Simulation summary

With DFT-LDA, we obtain for rock-salt VC in Fm-3m (+1.12% shear strain between [110] and [001]) a density of states within about 0.2 eV of the Fermi level of 0.546 states/eV per atom and a mean Fermi velocity of 4.777 10⁵ m/s.
Calculations on TaVIr10 in C2/m, monoclinic with r2SCAN meta-GGA yield a density of states within about 0.4 eV of the Fermi level of 0.661 states/eV per atom, a highest zone-centre vibration of the computed cell of 229.4 cm⁻¹ and an energy of mixing from VIr5 and TaIr5 in the Cmmm structure of 7.446 meV/atom.
Calculations on CrFe2ScN in P4/mmm, tetragonal with rev-vdW-DF2 yield a formation energy of -0.33 eV per atom.
Calculations on Ag2HgSnS3Se in Cm (+2% uniaxial strain along [010]) with r2SCAN meta-GGA yield a volume of 25.6 Å³ per atom.